Simulation summary

At the r2SCAN+SOC level, Pd substituting for Au in Nb6RhAu in Pm-3 (1 in 4) shows a near-Fermi-level density of states (DOS, window half-width ≈ 0.4 eV) of 0.961 states/eV per atom. According to r2SCAN+SOC, silver at the platinum position in BaPtSnGe₂ in I4mm, #107 (1 in every 5 substituted) has a near-Fermi-level density of states (DOS, window half-width ≈ 0.4 eV) of 0.337 states/eV per atom. According to r2SCAN meta-GGA, the (100) surface of BaRu₂BP in I4mm, #107 (8.0 Å slab) has a near-Fermi-level density of states (DOS, window half-width ≈ 0.2 eV) of 0.454 states/eV per atom. According to DFT (PBEsol), Co₂Pd₂Ni in R3m, #160 has a near-Fermi-level density of states (DOS, window half-width ≈ 0.2 eV) of 1.173 states/eV per atom, a spin polarization ratio near the Fermi energy of -60.36 %, a polycrystalline shear modulus in the Voigt-Reuss-Hill approximation of 92.22 GPa, a Young's modulus (Voigt–Reuss–Hill average) of 242.6 GPa, an elastic stiffness constant C11 of 376.3 GPa and an elastic stiffness constant C12 of 151.3 GPa.